DFT results

Q: What does r2SCAN with HSE06 band edges give for C_O in Ag2CdO4 (#88) (in equilibrium with the host's decomposition products)?
A: The defect formation energy E^f for a mid-gap Fermi level is 7.43 eV.

Task: estimate the r2SCAN result for the (110) surface of Ga4AsP3 (P-43m) (ending in Ga2AsP over Ga2P2, from the bulk band edges).
Answer: IP 5.39 eV